First-principles data

bilayer of GaSe-type GaInSe2 (Se-In-Ga-Se from the bottom) on GaSe-type GaInSe2 (Se-Ga-In-Se from the bottom) sliding from AbbA BaaB to AbbA CbbC stacking, sites lettered from the bottom, anions in capitals; DFT-LDA (remark: not checked against measurements); lattice constant (fixed at the lone layer's) 3.823 Å; sliding barrier (out of AbbA BaaB stacking) 16.48 meV per unit cell; sliding barrier per area (out of AbbA BaaB stacking) 1.302 meV/Å²; sliding barrier (out of AbbA CbbC stacking) 13.83 meV per unit cell; peak interlayer shear stress (out of AbbA BaaB stacking) 273 MPa
a parallel bilayer of WSi2N4 sliding from AbBcBbA BcCaCcB to AbBcBbA CaAbAaC stacking, under a vertical pressure of 2 GPa, sites lettered from the bottom, anions in capitals; DFT-LDA (remark: not checked against measurements); lattice constant (fixed at the lone layer's) 2.885 Å; change in the electrostatic potential step (vacuum above minus below) -443.1 mV; switchable 2D polarization (half the magnitude of the change in the vertical dipole per area) 1.961 pC/m; sliding barrier 18.40 meV per unit cell; sliding barrier per area 2.553 meV/Å²; peak interlayer shear stress 768 MPa
a bilayer of SnSSe (S-Sn-Se from the bottom) on ZrS2 sliding from AbC AbC to AbC BcA stacking, sites lettered from the bottom, anions in capitals, strained to a common lattice; optB86b-vdW (remark: not checked against measurements); lattice constant 3.700 Å; change in the electrostatic potential step (vacuum above minus below) -9.3 mV; switchable 2D polarization (half the magnitude of the change in the vertical dipole per area) 0.041 pC/m
CuInP2Se6 (monolayer, CuInP2S6-type), at -4% biaxial strain, relaxed from a polar start, dipole pointing down; DFT (PBEsol) (remark: not checked against measurements; it has no polar well); lattice constant 6.112 Å; thickness between its outer atomic planes 3.48 Å; electrostatic potential step (vacuum above minus below) -0.001 V; mean in-plane 2D stress (positive if tensile) -3.12 N/m
bilayer of GaSe-type GaInS2 (S-In-Ga-S from the bottom) on SnS2 sliding from AbC AccA to AbC BaaB stacking, sites lettered from the bottom, anions in capitals, strained to a common lattice; rev-vdW-DF2 (remark: not checked against measurements); lattice constant 3.705 Å; change in the electrostatic potential step (vacuum above minus below) -47.7 mV; switchable 2D polarization (half the magnitude of the change in the vertical dipole per area) 0.211 pC/m; peak interlayer shear stress (out of AbC AccA stacking) 354 MPa
bilayer of α-In2Se3-type In2Te3 (fourfold side down) on α-In2Se3-type In2Te3 (fourfold side up) sliding from AcBbA BaAcB to AcBbA CbBaC stacking, sites lettered from the bottom, anions in capitals; DFT-LDA (remark: not checked against measurements); lattice constant (fixed at the lone layer's) 4.264 Å; peak interlayer shear stress (out of AcBbA CbBaC stacking) 510 MPa
parallel bilayer of MoSi2N4 sliding from AbBcBbA BcCaCcB to AbBcBbA CaAbAaC stacking, under a vertical pressure of 2 GPa, sites lettered from the bottom, anions in capitals; r2SCAN+rVV10 (remark: not checked against measurements); lattice constant (fixed at the lone layer's) 2.891 Å; change in the electrostatic potential step (vacuum above minus below) -373.3 mV; switchable 2D polarization (half the magnitude of the change in the vertical dipole per area) 1.653 pC/m; sliding barrier 19.39 meV per unit cell; sliding barrier per area 2.680 meV/Å²; peak interlayer shear stress 805 MPa
bilayer of WSiGeN4 (N-Si-N-W-N-Ge-N from the bottom) on WSi2N4 sliding from AbBcBbA BaAcAaB to AbBcBbA CbBaBbC stacking, sites lettered from the bottom, anions in capitals, strained to a common lattice; DFT-LDA (remark: not checked against measurements); lattice constant 2.908 Å; change in the electrostatic potential step (vacuum above minus below) -0.1 mV; switchable 2D polarization (half the magnitude of the change in the vertical dipole per area) 0.001 pC/m; sliding barrier (out of AbBcBbA BaAcAaB stacking) 45.59 meV per unit cell; sliding barrier per area (out of AbBcBbA BaAcAaB stacking) 6.226 meV/Å²; sliding barrier (out of AbBcBbA CbBaBbC stacking) 0.19 meV per unit cell
PtSSe on SnS2 with the S plane at the interface (S-Pt-Se upward), sliding from AbC AcB to AbC BaC stacking, sites lettered from the bottom, anions in capitals, strained to a common lattice; r2SCAN+rVV10 (remark: not checked against measurements); lattice constant 3.630 Å; biaxial strain of the SnS2 layer -0.69 %; biaxial strain of the PtSSe (S-Pt-Se from the bottom) layer 0.65 %; magnitude of the electrostatic potential step across a lone PtSSe layer on this lattice 0.736 V; change in the electrostatic potential step (vacuum above minus below) -160.3 mV; switchable 2D polarization (half the magnitude of the change in the vertical dipole per area) 0.709 pC/m
bilayer of WSiGeN4 (N-Si-N-W-N-Ge-N from the bottom) on WSiGeN4 (N-Ge-N-W-N-Si-N from the bottom) sliding from AbBcBbA BcCaCcB to AbBcBbA CaAbAaC stacking, sites lettered from the bottom, anions in capitals; optB86b-vdW (remark: not checked against measurements); lattice constant (fixed at the lone layer's) 2.957 Å; change in the electrostatic potential step (vacuum above minus below) -341.1 mV; switchable 2D polarization (half the magnitude of the change in the vertical dipole per area) 1.510 pC/m; peak interlayer shear stress 527 MPa; 2D elastic constant C11 of one layer 508.2 N/m; 2D elastic constant C12 of one layer 147.5 N/m
a 4-layer stack of GaS in AbbA BccB CbbC BccB stacking, sites lettered from the bottom, anions in capitals; DFT-LDA (remark: not checked against measurements); lattice constant (fixed at the lone layer's) 3.532 Å; electrostatic potential step (vacuum above minus below) -22.9 mV; out-of-plane 2D polarization (positive upward) -0.203 pC/m
5-layer stack of InSe in AbbA BccB AbbA BccB CaaC stacking, sites lettered from the bottom, anions in capitals; rev-vdW-DF2 (remark: not checked against measurements); lattice constant (fixed at the lone layer's) 4.035 Å; electrostatic potential step (vacuum above minus below) -12.7 mV; out-of-plane 2D polarization (positive upward) -0.112 pC/m
bilayer of WSSe (S-W-Se from the bottom) on WSSe (Se-W-S from the bottom) sliding from AbA BcB to AbA CaC stacking, at -2% biaxial strain, sites lettered from the bottom, anions in capitals; optB86b-vdW (remark: not checked against measurements); lattice constant (fixed at the lone layer's with this strain) 3.167 Å; change in the electrostatic potential step (vacuum above minus below) 125.5 mV; switchable 2D polarization (half the magnitude of the change in the vertical dipole per area) 0.556 pC/m; 2D elastic constant C11 of one layer 161.3 N/m; 2D elastic constant C12 of one layer 30.4 N/m
an antiparallel bilayer of CdI2-type ZnCl2 on PtS2 sliding from AbC AcB to AbC BaC stacking, sites lettered from the bottom, anions in capitals, strained to a common lattice; DFT-LDA (remark: not checked against measurements); lattice constant 3.499 Å; change in the electrostatic potential step (vacuum above minus below) -106.2 mV; switchable 2D polarization (half the magnitude of the change in the vertical dipole per area) 0.470 pC/m; sliding barrier (out of AbC BaC stacking) 12.28 meV per unit cell; sliding barrier per area (out of AbC BaC stacking) 1.159 meV/Å²; sliding barrier (out of AbC AcB stacking) 11.97 meV per unit cell
a bilayer of GaSe-type Ga2SSe (S-Ga-Ga-Se from the bottom) on ZrS2 sliding from AbC AccA to AbC BaaB stacking, sites lettered from the bottom, anions in capitals, strained to a common lattice; rev-vdW-DF2 (remark: not checked against measurements); lattice constant 3.676 Å; change in the electrostatic potential step (vacuum above minus below) -57.6 mV; switchable 2D polarization (half the magnitude of the change in the vertical dipole per area) 0.255 pC/m
parallel bilayer of GaSe-type AlS on GaS sliding from AbbA BccB to AbbA CaaC stacking, sites lettered from the bottom, anions in capitals, strained to a common lattice; DFT-LDA (remark: not checked against measurements); lattice constant 3.523 Å; change in the electrostatic potential step (vacuum above minus below) 12.6 mV; switchable 2D polarization (half the magnitude of the change in the vertical dipole per area) 0.056 pC/m; sliding barrier (out of AbbA CaaC stacking) 12.44 meV per unit cell; sliding barrier per area (out of AbbA CaaC stacking) 1.158 meV/Å²; sliding barrier (out of AbbA BccB stacking) 11.76 meV per unit cell